## AsPSn2 (space group P4/mmm, no. 123)
DFT (PBEsol) results
energy of mixing from SnP and SnAs in the Fm-3m structure: 14.56 meV/atom